Simulation summary

According to HSE06, ordered Cs0.5Rb0.5Te (Pmc21, No. 26) (-1% equibiaxial strain in (001)) has an atomic volume of 43.7 Å³/atom. At the HSE06 level, LiCa4P3N6 (Im-3m, No. 229) shows an atomic volume of 14.9 Å³/atom.